Simulation summary

formula  space group  system  measured  theory  remark  result
BiSbTe3  R3m, #160  2D form, 2-layer slab  -  PBEsol+D3  doubtful  electron affinity 4.5 eV
IrRhPt2O8  Pmmm  -  -  PBE  -  energy of formation -0.6 eV/atom
tantalum tin sulfide (TaSnS2)  P6_3/mmc, #194  point defect V_S⁰, pure-element reservoirs, 32-atom supercell  -  PET-OMAD-S (machine-learned potential)  -  defect formation energy 3.6 eV
Al5InTe3Se3  -  2D form  -  PBE+D3(BJ)  doubtful  electron affinity 3.4 eV
lead chromium oxide (PbCrO4)  Cmmm, #65  (0 1 0) surface, d_slab = 6.7 Å  -  PBEsol  -  surface energy 0.5 J/m2
beta-WSi2  -  -  WSi2 (I4/mmm): formation enthalpy = -22.4 kcal/mol (298 K)  optB88-vdW  doubtful: it includes the strain energy of another functional's geometry  energy of formation -0.1 eV/atom
Ga2Al3Sb5  Cm  neutral Ga-on-Al antisite (site 1 of 3), 30-atom cell, from the pure elements  -  r²SCAN  -  defect formation energy 0.1 eV
Hf5Zr3C2N6  Pm  -  -  PBEsol  -  volume 12 Å³/atom
zinc-blende AlP  -  point defect V_Al⁰, cell size N_atoms = 54  -  PBE  doubtful: the moment doesn't fit the electron count, so bands are partly filled on this k-mesh  net spin moment of the cell 1.248 μB; largest spin moment on one atom 0.117 μB
LaYTa2O8  C2  -  -  HSE06@PBE  -  calculated widest gap near the Fermi level 5.979 eV; calculated gap between filled and empty levels 5.979 eV
GeSi2N4  Pm, #6  point defect V_Ge⁰ (site 2 of 2), cell size N_atoms = 28  -  PBE  -  net spin moment of the cell 3.994 μB; largest spin moment on one atom 0.372 μB
AlB2P3  P3m1, #156  (11-20) surface, d_slab = 6.8 Å  -  HSEsol  -  ionization energy 5.9 eV
Nb2CN  R-3m, #166  (10-10) surface, d_slab = 3.6 Å  -  PBEsol  -  calculated band gap 0.0 eV
NaSbTe2  R-3m, #166  (11-20) surface, d_slab = 8.7 Å  -  PBEsol  -  electron affinity 3.7 eV
intermetallic Hf2Ta3  C2/m, #12  -  -  LDA  -  volume 18 Å³/atom
beta-PbO  Pbcm  -  -  r2SCAN+rVV10  -  mean electron mass 0.34 m_e